Simulation summary

| formula | symmetry | case | method | remark | result |
|---|---|---|---|---|---|
| wollastonite-type calcium metagermanate | - | - | r2SCAN0 | - | calculated widest band gap in the vicinity of the Fermi level 6.657 eV; calculated gap between the highest occupied and lowest unoccupied levels 6.657 eV |
| hexagonal ScMoC$_2$ | #194 | (11$\bar{2}$0) slab, 6.2-Å-thick slab | r2SCAN | - | mean density of states in a window of roughly ±0.2 eV centred on E$_F$ 0.538 states/eV per atom |
| B1 cerium mononitride | - | phosphorus substituting for nitrogen, doped with 25% phosphorus | MS0 | doubtful | total magnetization of the cell 2.983 μ_B |
| rhombohedral ordered Mg$_{0.5}$Cd$_{0.5}$Te | #160 | (11$\bar{2}$0) slab, 9.2-Å-thick slab | HSE12 | - | ionisation energy 6.22 eV |